Simulation summary

Formula & Space group & Functional & Remark & Result \\
\hline
Pd2 Rh1 Sn1 & P4/mmm & r2SCAN meta-GGA & - & stiffness matrix element C$_{11}$ 234 GPa; stiffness matrix element C$_{12}$ 169 GPa; stiffness matrix element C$_{13}$ 153 GPa; stiffness matrix element C$_{33}$ 241 GPa; stiffness matrix element C$_{44}$ 68.5 GPa; stiffness matrix element C$_{66}$ 80.9 GPa \\
Ac2 Co1 O8 Pu1 & P$\bar{1}$ & r²SCAN+U & - & electron m* at 11° relative to the a–b plane normal 1.2 m_0; electron effective mass m* along a direction tilted 16° from the reciprocal axis b* 3.1 m_0; m$_{e}$* (17° from [100]) 4.4 m_0 \\
Co3 P2 Sr1 & C2/m & r2SCAN meta-GGA & - & stiffness matrix element C$_{11}$ 203 GPa; stiffness matrix element C$_{12}$ 39.8 GPa; stiffness matrix element C$_{13}$ 55.7 GPa; stiffness matrix element C$_{22}$ 216 GPa; stiffness matrix element C$_{23}$ 62.1 GPa; stiffness matrix element C$_{33}$ 117 GPa \\
Mo2 Ta1 V6 & C2/m & r2SCAN meta-GGA & - & plasma frequency ω$_{p}$ 5.05 eV; root-mean-square Fermi velocity 3.44 ×10⁵ m/s; ρ$_{0λ}$ product 7.22 ×10⁻¹⁶ Ω m²; smallest principal plasma frequency 4.06 eV; ħω_p (max) 6.38 eV; ρλ product along the best axis 4.54 ×10⁻¹⁶ Ω m² \\
Li1 Mn1 Np2 O8 & Cmmm & r²SCAN shifted to the HSE06 gap & - & long-wavelength refractive index 2.33; electronic part of the relative permittivity (ε$_{el}$) 5.43; refractive index at 589 nm 2.45; optical anisotropy Δn in the long-wavelength limit 0.322; optical birefringence at 589 nm 0.365; direct absorption onset at α = 1 μm⁻¹ 2.94 eV \\
Au1 Ga1 Ti1 & F$\bar{4}$3m & r2SCAN meta-GGA & - & closest Au–Ga contact distance 2.62 Å; closest Ti–Au contact distance 2.62 Å \\
Ac1 Cl6 K2 Rb1 & P2$_{1}$/c & r²SCAN+rVV10 & - & closest Ac–Cl contact distance 2.86 Å; closest K–Cl contact distance 3.10 Å; closest Rb–Cl contact distance 3.12 Å \\
B1 Co1 Ta1 & P2$_{1}$/m & r2SCAN meta-GGA & - & net magnetization 0.00 μ_B/atom \\
As1 Ba1 P1 Pd2 & I4/mmm & r2SCAN meta-GGA & metallic, and in good metals electrons carry most of the heat & B/G ratio 1.80; P-wave velocity V$_{P}$ 4.15 km s⁻¹; sound velocity v$_{T}$ (shear mode) 2.35 km s⁻¹; mean acoustic wave velocity 2.61 km s⁻¹; characteristic Debye temperature Θ 284 K; κ$_{min}$ 0.66 W m⁻¹ K⁻¹ \\
Ga1 In3 Nb12 & Pmmm & r2SCAN meta-GGA & - & dip position in the reflection spectrum 490 nm; dip reflectivity R$_{dip}$ 53 % \\
Cu4 Sr1 Zn4 & I4/m & r2SCAN meta-GGA & - & magnitude of the Cu quadrupole coupling constant 13.1 MHz; max. NQR freq. (Cu) 6.65 MHz; zz component of the Zn electric-field-gradient tensor in its principal axis system 8.32 ×10²¹ V/m²; Zn quadrupolar asymmetry parameter η$_{Q}$ 0.08; magnitude of the Zn quadrupole coupling constant 24.5 MHz; max. NQR freq. (Zn) 7.35 MHz \\
Ga2 Ir2 Sr1 & P4/nmm & r2SCAN meta-GGA & - & ΔE$_{f}$ -0.63 eV per atom \\
At1 In1 O1 & Pmmn & r²SCAN+rVV10 & - & m$_{dh}$* 2.9 m_0; valence band effective density of states N$_{v}$ at 300 K 1.2e+20 per cm³; valence-band separation E$_{v1}$ − E$_{v2}$ 0.00 eV \\
In1 Ir6 La12 & Im$\bar{3}$ & r2SCAN meta-GGA & - & bare intraband plasma frequency ħω_p 1.88 eV; lowest plasmon energy ħω_pl 11.26 eV; plasmonic quality factor −ε$_{1}$/ε$_{2}$ at 633 nm 0.21; percentage of solar radiation absorbed by an opaque slab 42 %; visible light transmittance of a 10 nm film 28 %; mean imaginary part of the interband dielectric function from 800 to 2500 nm 43 \\
Ag4 S5 Se1 Te2 & Amm2 & r²SCAN+rVV10 & - & bare intraband plasma frequency ħω_p 1.32 eV; minimum Drude plasma frequency over polarization directions 0.70 eV; lowest plasmon energy ħω_pl 16.46 eV; percentage of solar radiation absorbed by an opaque slab 65 %; visible light transmittance of a 10 nm film 44 %; spectral width of the hyperbolic regime 0.04 eV \\
Au2 Sr1 Zn4 & P4$_{2}$/mnm & r2SCAN meta-GGA & - & absorption cross section per particle volume (C$_{abs}$/V) for a small sphere immersed in water, 400 to 700 nm 15 μm²/μm³; absorption cross section per particle volume (C$_{abs}$/V) for a small sphere immersed in water, 700 to 1350 nm 4.3 μm²/μm³ \\
B3 H12 K1 Zn1 & R3 & r2SCAN meta-GGA & - & magnitude of the Zn quadrupole coupling constant 23.0 MHz; max. NQR freq. (Zn) 6.90 MHz; zz component of the B electric-field-gradient tensor in its principal axis system -1.03 ×10²¹ V/m²; B quadrupolar asymmetry parameter η$_{Q}$ 0.17; magnitude of the B quadrupole coupling constant 1.01 MHz; max. NQR freq. (B) 0.506 MHz \\
BaCa3Cu & Pm-3m & r2SCAN meta-GGA & - & slope of ln(magnetic moment) vs. ln(volume) 0.18; B 20.0 GPa \\
N8 Na4 Nb3 Ta1 & R$\bar{3}$m & HSE06 hybrid DFT & - & computed SOC-corrected band gap 1.89 eV \\
Ti2NiPtCu2Al2 & P-4m2 & r2SCAN meta-GGA & - & closest Ti–Cu contact distance 2.56 Å; closest Ti–Ni contact distance 2.56 Å; closest Cu–Al contact distance 2.57 Å; closest Ni–Al contact distance 2.57 Å; closest Pt–Al contact distance 2.64 Å \\
Ni1 O9 P2 Ti1 Zn1 & Pnma & r²SCAN+U & - & zz component of the Zn electric-field-gradient tensor in its principal axis system 7.33 ×10²¹ V/m²; Zn quadrupolar asymmetry parameter η$_{Q}$ 0.16; magnitude of the Zn quadrupole coupling constant 21.6 MHz; max. NQR freq. (Zn) 6.46 MHz; zz component of the Ni electric-field-gradient tensor in its principal axis system 3.00 ×10²¹ V/m²; Ni quadrupolar asymmetry parameter η$_{Q}$ 0.79 \\
Co1 Cu1 Mn4 S8 & F$\bar{4}$3m & r2SCAN meta-GGA & - & absorption cross section per particle volume (C$_{abs}$/V) for a small sphere immersed in water, 400 to 700 nm 17 μm²/μm³; absorption cross section per particle volume (C$_{abs}$/V) for a small sphere immersed in water, 700 to 1350 nm 12 μm²/μm³ \\
Cs1 Cu1 K2 S2 & Pnnm & HSE06 hybrid DFT & - & computed bandgap energy 3.41 eV \\
Bi2 Rb4 Zn1 & R$\bar{3}$m & r²SCAN shifted to the HSE06 gap+SOC & - & computed E$_{onset}$ − E$_{g}$ 0.68 eV; direct absorption onset at α = 10 μm⁻¹ 1.72 eV; α$_{direct}$ at λ = 589 nm 18 per μm; theoretical maximum power conversion efficiency of a 0.5 μm thick solar cell from direct absorption 11.6 % \\
Y3Ni2Cu9 & Immm & r2SCAN meta-GGA & - & interband ε$_{2}$ at 3 eV 11; interband ε$_{2}$ at 5 eV 5.4 \\
As1 Cl1 O2 Pb1 & P2$_{1}$2$_{1}$2$_{1}$ & r²SCAN shifted to the HSE06 gap & - & long-wavelength refractive index 2.07; electronic part of the relative permittivity (ε$_{el}$) 4.29; refractive index at 589 nm 2.14; optical anisotropy Δn in the long-wavelength limit 0.035; optical birefringence at 589 nm 0.038; Abbe number V$_{d}$ 23 \\
Ir2 Sb2 Sr1 & C2/m & r2SCAN meta-GGA & - & mean atoms-in-molecules (AIM) basin volume for Sr 19.4 Å3; mean atoms-in-molecules (AIM) basin volume for Ir 24.9 Å3; mean atoms-in-molecules (AIM) basin volume for Sb 23.9 Å3 \\
Cu1 Ir5 Ti6 & Cmmm & r2SCAN meta-GGA & - & interband ε$_{2}$ at 0.5 eV 60; interband ε$_{2}$ at 0.75 eV 41; interband ε$_{2}$ at 1 eV 30; interband ε$_{2}$ at 1.25 eV 32; interband ε$_{2}$ at 1.5 eV 27; interband ε$_{2}$ at 2 eV 20 \\
Hf5 N8 Sc3 & R$\bar{3}$m & r2SCAN meta-GGA & - & lightness in the CIE L*a*b* color space 96; CIELAB a* -15; CIELAB yellow-blue coordinate b* 45; CIELAB chroma 47 \\
Cu3FeS8 & R-3 & r2SCAN meta-GGA & - & incompressibility 102 GPa \\
AgInSnTe4 & I-4 & r²SCAN shifted to the HSE06 gap+SOC & - & long-wavelength refractive index 3.22; electronic part of the relative permittivity (ε$_{el}$) 10.4; refractive index at 589 nm 3.73; optical anisotropy Δn in the long-wavelength limit 0.014; optical birefringence at 589 nm 0.011; direct absorption onset at α = 1 μm⁻¹ 1.18 eV \\
Co3 Ga4 Pd1 & Pmmm & r2SCAN meta-GGA & - & ΔE$_{f}$ -0.25 eV per atom \\